Calculated properties

Formula, Space group, Method, Result
IrCuGa4, I41/amd, DFT-r2SCAN, n(Ir 5d) per atom summed over filled states 8.1; centroid of the occupied Ir 5d PDOS (EF = 0) -2.96 eV; n(Cu 3d) per atom summed over filled states 9.7; centroid of the occupied Cu 3d PDOS (EF = 0) -3.84 eV; n(Ga 4s) per atom summed over filled states 1.1; centroid of the occupied Ga 4s PDOS (EF = 0) -6.67 eV
MnTaTe4, P-3m1, r2SCAN+rVV10, n(Te 5p) per atom summed over filled states 4.3; centroid of the occupied Te 5p PDOS (EF = 0) -3.19 eV
ordered LaIn0.75Ga0.25, Pmm2, DFT-r2SCAN, n(La 5d) per atom summed over filled states 2.0; centroid of the occupied La 5d PDOS (EF = 0) -1.33 eV; n(La 4f) per atom summed over filled states 0.1; centroid of the occupied La 4f PDOS (EF = 0) -0.84 eV; n(In 5s) per atom summed over filled states 1.1; centroid of the occupied In 5s PDOS (EF = 0) -5.26 eV
DyMoB4, Pbam, DFT-r2SCAN, n(Dy 5d) per atom summed over filled states 2.0; occupied Dy 5d band center relative to the valence band maximum -3.64 eV; n(Mo 4d) per atom summed over filled states 5.0; occupied Mo 4d band center relative to the valence band maximum -3.08 eV; n(B 2p) per atom summed over filled states 2.5; occupied B 2p band center relative to the valence band maximum -4.20 eV